Simulation summary

* Cd₂H₃F (Pn3̄m): PBE+D3 (remark: doubtful: it includes the strain energy of another functional's geometry) enthalpy of mixing ΔH_mix from the Fm3̄m end members CdF₂ and CdH₂ -6.210 meV atom⁻¹
* Pb₂SSe(100) slab (Pmn2₁), 8.6-Å-thick slab: r2SCAN meta-GGA electron affinity (EA) 3.40 eV